First-principles data

Crystal & Theory & Stable charge state at midgap Fermi level [e] \\
\hline
adsorbed gold atom on freestanding single-layer WSe2 (2H phase) under a biaxial tensile strain of 2% & r2SCAN+rVV10 & 0.00 \\